* TaAgPtNi [I-4m2]: PET-OMat-S (machine-learned potential) (remark: without LO-TO splitting) maximum zone-center phonon frequency (no LO-TO splitting) 203 1/cm
* Sr4SbBiO [I4mm, no. 107]: optPBE-vdW atomic volume 32 Å³ per atom
* ZrSi [Cmcm, no. 63]: DFT-PBEsol near-Fermi-level density of states (DOS, window half-width ≈ 0.4 eV) 0.504 states/eV per atom
* Al4BAs4Sb [R3m, no. 160]: DFT-PBEsol Hill shear modulus 35.66 GPa, Hill-averaged Young's modulus 91.62 GPa, single-crystal elastic constant C11 114.4 GPa, single-crystal elastic constant C12 47.45 GPa, single-crystal elastic constant C13 40.19 GPa, single-crystal elastic constant C33 157.8 GPa
* Ga2AlAsSb2 [P3m1, no. 156], uniaxial strain ∥ [0001]: +1.5%: DFT-r2SCAN near-Fermi-level density of states (DOS, window half-width ≈ 0.2 eV) 0.019 states/eV per atom, strain energy Es 2.081 meV/atom, uniaxial tensile stress (negative in compression) 1.643 GPa
* ScNaSSe [R3m, no. 160]: DFT-PBEsol (remark: doubtful: the cell is unstable against strain in DFT) single-crystal elastic constant C11 87.07 GPa, single-crystal elastic constant C12 29.77 GPa, single-crystal elastic constant C13 24.11 GPa, single-crystal elastic constant C33 103.6 GPa, single-crystal elastic constant C44 -13.99 GPa
* Hg2Zn3S4Se [R3m]: DFT-r2SCAN (remark: without LO-TO splitting) maximum zone-center phonon frequency (no LO-TO splitting) 335 1/cm
* TaNb2AsSb2 [Imm2]: SG4 enthalpy of formation -0.3 eV/atom